Computed values

bilayer of MoSiGeN4 (N-Si-N-Mo-N-Ge-N from the bottom) on MoSi2N4 in AbBcBbA CbBaBbC stacking, stacking sequence read from the bottom up, capital letters denote anions, lattice-matched by strain / optB86b-vdW (remark: not checked against measurements) / energy relative to the AbBcBbA BaAcAaB stacking: 42.25 meV per unit cell / distance from the top atomic plane of the lower layer to the bottom atomic plane of the upper layer: 3.118 Å / ΔV (top vacuum − bottom vacuum): -569.3 mV / wavenumber of the rigid-layer shear mode: 8.8 cm-1 / rigid-layer breathing mode frequency: 29.3 cm-1
monoclinic HfO<sub>2</sub> (P2<sub>1</sub>/c, no. 14), Nb–Sn defect pair (Nb<sub>Hf</sub>–Sn<sub>Hf</sub>), charge 0, spin 1/2, about C1 symmetry, nucleus: O with 1 Nb at 2.16 Å and 3 Hf at 2.16 to 2.26 Å, 2.16 Å from the atom with the most spin / PBEsol on HSE06 geometries / Fermi contact hyperfine coupling a<sub>iso</sub> of ¹⁷O: 0.89 MHz / electron–nuclear dipolar coupling constant T for ¹⁷O (A∥ = A<sub>iso</sub> + 2T): -4.56 MHz / ¹⁷O quadrupolar coupling constant C<sub>Q</sub>: -1.12 MHz / atomic spin population (Voronoi partitioning): 0.041 electrons
the reaction CHOH* → HCO* + H* on Si-terminated Mo5Si3(110) / RPBE//rev-vdW-DF2 / barrier height from the adsorbed reactant to the transition state: 0.85 eV
amorphous Ga-Zn oxide (Ga:Zn = 1:2), O atom (of a hydroxyl; neighbours Ga at 1.94 Å (which has 3 O), Ga at 1.99 Å (5 O); H at 0.974 Å; 0.97 Å from the defect) at interstitial H (charge -1; as a hydroxyl; nearest metals Ga at 2.3 Å, Ga at 2.5 Å, Ga at 2.5 Å, Zn at 3.0 Å and Zn at 3.5 Å) / r²SCAN ΔSCF (remark: a learned potential made the glass; metals trap two of the electrons, and in HSE06 such forms are almost never as stable as charge +1; without the cell's charged background, about 0.2 eV higher per unit of positive charge) / ΔE<sub>B</sub>(O 1s) with respect to the pristine-film O average: 0.67 eV